DFT results

* CNMe adsorbed on α-cristobalite SiO2(101) with 4.9 single silanols per nm², coverage 0.61 per nm², intact: ωB97M-V//r2SCAN+rVV10 (remark: the same calculation in r2SCAN+rVV10 missed its lab check) E$_{ad}$ (negative values indicate attraction to the surface) -0.64 eV
* c-[CCHCH(O)CHCHCH]* + O* → c-[CCCH(O)CHCHCH]* + OH* on Ru(10-15): rev-vdW-DF2 r(C···H) of the scissile bond in the transition structure 1.50 Å, transition-state H–O distance for the bond being formed 1.38 Å, ν$_{imag}$ of the transition state (magnitude, slab frozen) 1640 cm^-1, q$_{Bader}$(ads) at the TS -1.91 e, zero-point energy contribution to the forward activation barrier -0.16 eV
* the aqueous cleavage of the Si-Br bond of Si(SiH3)3-Br (a cluster model of silicon after a halogen's etch) by water (helped by NH3), 3 further explicit waters, etchant at 1 mol/L, direct path with no adduct: B3LYP-D4/C-PCM (remark: this method missed its lab check; rough, as its top isn't a saddle) Gibbs free energy rise ΔG (25 °C, between the two barrier-defining points of ωB97M-V) 38.8 kJ mol⁻¹
* Cs3Cu8Se6 (space group C2/m), r2SCAN structure, axes b < c < a: GGA-PBEsol average Fermi velocity 2.54 ×10⁵ m/s
* wurtzite AlN with Ca on 16.7% of the cation sites and Si on 16.7% of the cation sites, (0001) film at -2% biaxial strain, one quasi-random Al32Ca8Si8N48 cell: r²SCAN (remark: not checked against measurements) piezoelectrically stiffened longitudinal sound velocity along the c axis 9.75 km/s
* surface reaction TiNCl$_2$(ads) + H(ads) → TiNCl(ads) + HCl(ads) on N/Ti-terminated TiN(100): harmonic transition-state theory on RPBE//rev-vdW-DF2 (remark: freeing the products takes more than this barrier; only an estimate, as no saddle converged; a reactant or product has no intact minimum) log10 of the forward rate constant in site⁻¹ s⁻¹ at 200 °C and unit coverages -10.9, log10 of the forward rate constant in site⁻¹ s⁻¹ at 300 °C and unit coverages -6.5, log10 of the forward rate constant in site⁻¹ s⁻¹ at 400 °C and unit coverages -3.3
* amorphous oxide with a metal composition of In:Ga:Zn = 2:3:1, O atom (neighbours In at 2.11 Å (which has 5 O), Ga at 2.14 Å (5 O), In at 2.20 Å (6 O), In at 2.36 Å (4 O); 3.3 Å from the defect) at an O vacancy holding one H (charge 0; as H on metal; the missing O was bonded to 1 In and 2 Ga; nearest metals In at 1.8 Å, Ga at 1.9 Å, Ga at 2.4 Å, Zn at 2.8 Å and In at 3.0 Å): LAK on r2SCAN geometries (remark: not checked against measurements; a learned potential made the glass; this form is never the stable one in HSE06) isotropic component of the ¹⁷O hyperfine tensor -73.2 MHz, smallest-magnitude principal value of the ¹⁷O hyperfine tensor -60.8 MHz, principal ¹⁷O hyperfine coupling constant of intermediate magnitude -61.3 MHz, ¹⁷O HFC tensor principal value of greatest magnitude -97.5 MHz
* amorphous indium-gallium oxide (1:2 In:Ga), O atom (bonded to 2 In and 2 Ga at 1.96 to 2.18 Å), quenched structure 1, no defects: HSE06 on r2SCAN geometries (remark: such values missed their lab check; a learned potential made the glass) ¹⁷O quadrupole coupling constant (C_Q) -3.29 MHz
* beta-Si3N4 (space group P63/m), C on N's site next to C on Si's site, charge -1, on the N site with 3 Si at 1.73 to 1.74 Å, atom: C with 1 C at 1.37 Å and 2 Si at 1.81 Å, part of the defect: PBEsol ΔSCF on r2SCAN geometries (remark: such values missed their lab check) C 1s core-level shift with respect to C_Si in the 0 charge state -7.01 eV
* aluminum and niobium co-doped ZrO$_2$, antipolar orthorhombic phase (Pbca), at 12.5% and 12.5% of cation sites, respectively, no applied stress, one SQS realization with cell contents Zr$_{24}$Al$_4$Nb$_4$O$_{64}$: DFT-LDA (remark: not checked against measurements) theoretical band-gap energy (counting any defect levels) 2.90 eV
* clean tungsten (110) surface, reaction MoO2(acac)2 → MoO2(acac)* + acac* (MoO2(acac)2 = bis(acetylacetonato)dioxomolybdenum), 1.48 nm² surface unit cell: RPBE//r2SCAN+rVV10 (remark: r2SCAN+rVV10 missed its lab check on barriers; a higher saddle may lie on the way; other bonds change too) transition-state level, with the zero of energy at the separated reactants -1.71 eV
* clean copper (111) surface, reaction [CH2S]H* + RuO4 → [CH2S]ORuO2(OH)* at a full inhibitor layer of methanethiol (bound by MeSH → CH3S* + ½ H2; 6.1 per nm²), 1.48 nm² surface unit cell: r2SCAN+rVV10 (remark: not checked against measurements; the adsorbed precursor is ionized, so this holds only at about one per cell) activation barrier from the adsorbed state 0.99 eV
* [FeF(H$_2$O)$_5$]2+ in water, spin-5/2 octahedral complex: ωB97M-V/SMD//B3LYP-D4 with no outer waters energy of the highest occupied molecular orbital -12.325 eV, LUMO level (possibly a diffuse orbital) -2.041 eV, implicit-solvent free energy of solvation -994.3 kJ mol⁻¹, dipole moment μ about the centre of mass 11.41 D
* non-crystalline Al$_2$O$_3$, one Ne atom, most stable site in a single supercell, center 2.34 Å from the nearest unperturbed host atom, shortest guest–host distance d(Ne–Al) = 2.38 Å, static: r2SCAN+rVV10 (remark: a learned potential made the glass) guest harm. vib. freq. (highest, glass fixed) 270 cm^-1, rigid-host harmonic frequency ω of guest mode 2 (in descending order of frequency) 170 cm^-1, harmonic vibrational frequency of the guest's 3rd highest mode with the glass atoms frozen 130 cm^-1
* amorphous In-Ga-Zn oxide (In:Ga:Zn = 4:1:1), O atom (bonded to 3 In and 1 Zn at 2.07 to 2.25 Å), defect-free, quenched sample 2: HSE06 on r2SCAN geometries (remark: such values missed their lab check; a learned potential made the glass; the sign means little, as η is near 1) ¹⁷O quadrupole coupling constant (C_Q) 2.74 MHz
* gas-phase dissociative electron attachment e⁻ + SiMe3(nBu) → SiMe3⁻ + nBu: r2SCAN-D4//ωB97X-D3(BJ) (remark: not checked against measurements) 0 K thermochemical limit for the reaction 2.77 eV
* amorphous indium-gallium oxide (1:1 In:Ga), O atom (bonded to 1 In and 2 Ga; to 1 In and 3 Ga without the defect; 2.10 Å from the defect) at an O vacancy (charge +2; the missing O was bonded to 3 In and 1 Ga; nearest metals In at 2.2 Å, Ga at 2.3 Å, In at 2.5 Å, In at 2.6 Å and Ga at 3.8 Å): HSE06 on r2SCAN geometries (remark: such values missed their lab check; a learned potential made the glass) ¹⁷O quadrupole coupling constant (C_Q) 5.23 MHz
* pseudomorphic Os on monolayer h-BN: r2SCAN+rVV10 biaxial misfit strain relative to the film's own hcp (0001) plane (tensile positive) -8.5 %
* Mo(110)-(2×1)-O (θ = 1/2, 3-fold hollow sites), O atom (bonded to 3 Mo of the surface) of reacted N2O (split into N2 (on Mo) and O (on Mo)), coverage = 0.89/nm2: r2SCAN ΔSCF on r2SCAN+rVV10 geometries (remark: not checked against measurements; other products may be lower) O 1s binding energy shift relative to O bonded to N in gas-phase N$_2$O (work function of the adsorbate-free surface added) -6.66 eV, O 1s BE shift, initial-state part (adsorbate-free surface WF added, reference: O bonded to N in gas-phase N$_2$O) -1.43 eV, final-state relaxation contribution to the O 1s chemical shift from oxygen bonded to nitrogen in the free N$_2$O molecule, vacuum-referenced by adding the adsorbate-free surface's work function -5.23 eV
* amorphous indium-gallium oxide (3:1 In:Ga), O atom (bonded to 2 In and 1 Ga; 2.83 Å from the defect) at an O vacancy holding two H (charge +2; as one H on metal and a hydroxyl; the missing O was bonded to 2 In and 2 Ga; nearest metals Ga at 2.0 Å, In at 2.2 Å, Ga at 2.2 Å, In at 2.7 Å and Ga at 3.4 Å): HSE06 on r2SCAN geometries (remark: such values missed their lab check; a learned potential made the glass) ¹⁷O quadrupole coupling constant (C_Q) 5.97 MHz
* decomposition of CHCCHCHC* into CCHCHC* + CH* on the Si-terminated (021) facet of TiSi$_2$ in the C49 structure (cell axes a < c < b): harmonic transition-state theory on rev-vdW-DF2 (remark: this method missed its lab check on barriers; the barrier may be too low, as DFT didn't follow the whole path) log₁₀ of the forward rate constant k$_f$ (s⁻¹) at 200 °C -3.3, log₁₀ of the forward rate constant k$_f$ (s⁻¹) at 300 °C -0.4, log₁₀ of the forward rate constant k$_f$ (s⁻¹) at 400 °C 1.7, base-10 logarithm of the per-site reverse rate constant in s⁻¹ at 300 °C and unit coverages -2.1
* amorphous indium-zinc oxide (1:2 In:Zn), metal with the most spin at an O vacancy holding one H (charge 0; with one electron trapped on metals): r²SCAN (remark: not checked against measurements; a learned potential made the glass; this method's Ga and In couplings were 30 to 70% too small in two measured radicals; the isotropic part lacks core polarization; such forms are almost never the stable ones; some sites may ionize in a larger cell) isotropic ¹¹⁵In hyperfine coupling (mean over 4 sites where that is In) 2799 MHz, lowest ¹¹⁵In Fermi contact hyperfine coupling over 4 sites where the metal in question is In 1756 MHz, ¹¹⁵In isotropic hyperfine constant A$_{iso}$ (highest of the 4 sites at which that atom is In) 5342 MHz, scatter (1σ) of the isotropic ¹¹⁵In hyperfine coupling (over 4 sites where that is In) 1714 MHz
* carbon-doped oxide (SiCOH) with two CH3 for every three Si (amorphous Si$_{27}$C$_{18}$O$_{45}$H$_{54}$ model), reaction Si-CH3 + HF → Si-F + CH4 of one molecule with one Si-CH3 bond, one bond selected for low E$_{TS}$, r = 1.83 Å, θ(Si–C–X) = 110°/111°/113°, nearest neighbors of attacked Si: 3 O and 1 C, of leaving C: 3 H and 1 Si: r2SCAN+rVV10 (remark: barely checked against measurements; the glass is a bond-switching model; probably about 0.2 eV too low, to judge by coupled cluster on molecules) ΔE‡ (relative to the separated gas molecule and glass) 1.24 eV, reaction barrier measured from the molecule's most stable state beside the bond 1.71 eV
* gas-phase dissociative ionization e⁻ + SnCl(NMe2)2 → SnCl(NMe2)⁺ + NMe2 + 2 e⁻: PBE0-D3(BJ)//ωB97X-D3(BJ) (remark: not checked against measurements; a structure keeps a stray imaginary mode) 0 K thermochemical limit for the reaction 8.45 eV